[r2SCAN] gasparite-(La) (lanthanum arsenate), neutral oxygen vacancy (V_{O}): change in net spin moment caused by a single vacancy = 0.00 μB
[r2SCAN+rVV10] tetragonal ordered Hg0.25Cd0.75Te (I-42m, No. 121), neutral cadmium vacancy (V_{Cd}): change in net spin moment caused by a single vacancy = 0.00 μB
[r2SCAN] monoclinic Sr3Ga2O6 (P2_1, No. 4), neutral oxygen vacancy (V_{O}): change in net spin moment caused by a single vacancy = 0.00 μB
[r2SCAN] orthorhombic Mg6Pt (Cmcm, No. 63), neutral magnesium vacancy (V_{Mg}): change in net spin moment caused by a single vacancy = 0.00 μB
[r2SCAN] hexagonal GdScO3 (gadolinium scandate) (P6_3cm, No. 185), neutral gadolinium vacancy (V_{Gd}): change in net spin moment caused by a single vacancy = 6 μB
[r2SCAN+rVV10] orthorhombic Al5Sb3Te3 (Pmm2, No. 25), neutral aluminum vacancy (V_{Al}) (remark: unsure): change in net spin moment caused by a single vacancy = 0.00 μB
[r2SCAN] orthorhombic SrNb8O14 (Pbam, No. 55), neutral oxygen vacancy (V_{O}): change in net spin moment caused by a single vacancy = 0.00 μB
[r2SCAN] monoclinic Li2ZrO3 (C2/c), neutral O vacancy: change in net spin moment caused by a single vacancy = 0.00 μB
[r2SCAN] Ti2ZnN (Cmcm), neutral Zn vacancy: change in net spin moment caused by a single vacancy = 0.00 μB
[r2SCAN+rVV10] monoclinic Tl2Pb2Te3 (C2/c, No. 15), neutral tellurium vacancy (V_{Te}): change in net spin moment caused by a single vacancy = 0.00 μB
[HSE06] tetragonal lanthanum vanadate, neutral oxygen vacancy (Vac_{O}): change in net spin moment caused by a single vacancy = 0.00 μB
[r2SCAN] hexagonal Zn2TiON2 (P6_3mc, No. 186), neutral nitrogen vacancy (V_{N}): change in net spin moment caused by a single vacancy = 1 μB
[r2SCAN+U] triclinic LuV2O6 (P-1, No. 2), neutral vanadium vacancy (Vac_{V}): change in net spin moment caused by a single vacancy = 1 μB
[r2SCAN] Ba3Al3N5 (P-1), neutral N vacancy: change in net spin moment caused by a single vacancy = 1 μB
[r2SCAN] orthorhombic CuGePS (Pmn2_1, No. 31), neutral copper vacancy (V_{Cu}): change in net spin moment caused by a single vacancy = 0.00 μB
[r2SCAN] rock-salt yttrium arsenide (Fm-3m, No. 225), neutral arsenic vacancy (V_{As}): change in net spin moment caused by a single vacancy = 0.00 μB